r²SCAN+rVV10 run on Mg₃TiSe₅ (P2₁/m, #11) finished: density = 4.45 g/cm³, energy above competing phases = 58 meV/atom, cohesive energy = 4.01 eV/atom
r2SCAN run on Fe₂IrGa (P4/mmm, #123) finished: gain of a spin spiral over the lowest collinear order = 0.0 meV per magnetic atom, twist of the spin spiral = 0 ° per nm, angle from collinear of the spiral's nearest spins that turn = 0.00 °, share of a twist's cost that competing couplings take away = 30 %
r²SCAN+rVV10 run on Cu₂MgSiTe₄ (Pmn2₁, #31) finished: volume = 27 Å³/atom
r²SCAN+rVV10 run on Si2Sb3 (P-3m1) finished: formation energy = 0.1 eV/atom
HSE06 with spin-orbit coupling run on Sr₄Bi₆O₁₉ (I23, #197) finished: excess of the least direct gap over the band gap by HSE06 with spin-orbit coupling = 0.01 eV, narrowing of HSE06's band gap by spin-orbit coupling = -0.04 eV
G₀W₀@r²SCAN, with r²SCAN's spin-orbit correction run on PbCrO4 (P21/c), light: 405, lifetime: 1, gap: G0W0, bands: semilocal finished: calculated band gap in the cell = 3.28 eV; vs experimental value: band gap 2.3 eV
r²SCAN+U run on InWO₄ (Cmmm, #65) (remark: the magnetic order is undecided) finished: net magnetic moment = 0.2 μB/atom
r2SCAN run on hexagonal rubidium hexafluorogermanate (P6₃mc, #186) finished: shear modulus = 12 GPa, Young's modulus = 32 GPa
r2SCAN run on NiB (Pmma) finished: density = 6.79 g/cm³, cohesive energy = 5.38 eV/atom, states at Fermi level = 0.431 per eV per atom; vs experimental value: NiB (CrB type, Cmcm): density 7.13 g/cm³
G₀W₀@r²SCAN (with r²SCAN's spin-orbit coupling added) run on ordered In₀.₅Al₀.₅S (P3m1, #156) finished: calculated least direct gap by G0W0 with spin-orbit coupling = 2.65 eV, calculated excess of the least direct gap over the band gap by G0W0 with spin-orbit coupling = 0.64 eV
r2SCAN run on Cr6Ru (Fmmm) finished: volume = 13 Å³/atom
PBEsol run on CoPd₂Te₂ (Ibam, #72) finished: logarithmic mean energy of the phonons that couple = 12.8 meV, product of λ and the phonons' mean square energy = 41 meV²
r²SCAN+D4 run on La₃PtBi₂Sb (R3m, #160) finished: density = 8.56 g/cm³, energy above competing phases = 46 meV/atom, states at Fermi level = 0.03 per eV per atom
r²SCAN+rVV10 run on Ge₃S₅ (Cmcm, #63) finished: net magnetic moment = 0.0 μB/atom
r²SCAN+rVV10 run on GeSi₂Se₆ (C2/c, #15) finished: formation energy = -0.4 eV/atom
r2SCAN run on Nd2PdPb (P21/c) finished: formation energy = -0.8 eV/atom
r²SCAN+rVV10 run on InMoO₆ (C2/m, #12) (remark: the magnetic order is undecided) finished: net magnetic moment = 0.1 μB/atom
r2SCAN run on InThMo₂N₅ (Pm, #6) finished: density = 8.76 g/cm³, energy above competing phases = 137 meV/atom, cohesive energy = 5.57 eV/atom, states at Fermi level = 0.11 per eV per atom
HSE06 run on pyrochlore lutetium pyrogermanate (Fd-3m, #227) finished: calculated band gap = 5.2 eV
PBEsol run on CrFeB₂ (Pmc2₁, #26) finished: largest atomic moment = 1.35 μB, magnetisation = 0.67 T, size of the spin polarisation at Fermi level = 11 %, lead of parallel spins over the best other order = 18 meV per magnetic atom
PBEsol run on VMn3Al2C2 (P63/mmc) (remark: the magnetic order is undecided) finished: largest atomic moment = 0.50 μB, magnetisation = 0.00 T, size of the spin polarisation at Fermi level = 0.00 %, lead of parallel spins over the best other order = -1 meV per magnetic atom
r2SCAN run on Ca₅Pm₇Tl₂Sn₂N₄ (P2/m, #10) finished: density = 6.60 g/cm³, energy above competing phases = 5 meV/atom, states at Fermi level = 0.24 per eV per atom
r2SCAN run on SrRu₂Te₅ (Pmn2₁, #31) finished: volume = 30 Å³/atom
r²SCAN+U+rVV10 run on TiW₂O₇ (P2₁, #4) finished: volume = 11 Å³/atom
r2SCAN run on Ge₃MoN₃ (P-1, #2) finished: volume = 14 Å³/atom
r²SCAN+rVV10 run on Th3SbAs3 (R3c) finished: volume = 26 Å³/atom
r²SCAN+U run on AlMo(BO₃)₂ (Pnn2, #34) finished: largest atomic moment = 1.78 μB, magnetisation = 0.00 T, lead of parallel spins over the best other order = -4 meV per magnetic atom
r²SCAN+rVV10 run on Bi₂SiSe₅ (P2₁/c, #14) finished: formation energy = -0.5 eV/atom
HSE06 run on Zn₄O₂NF (Pc, #7) finished: calculated least direct gap = 2.23 eV
r2SCAN run on Zr₅Co₃C (P4/mmm, #123) finished: volume = 17 Å³/atom
r2SCAN run on MgMn2Rh2P4 (P21/m) finished: density = 5.80 g/cm³, energy above competing phases = 137 meV/atom, cohesive energy = 4.22 eV/atom, states at Fermi level = 0.37 per eV per atom
r2SCAN run on SrCaLu₂O₅ (Cmc2₁, #36) finished: formation energy = -3.5 eV/atom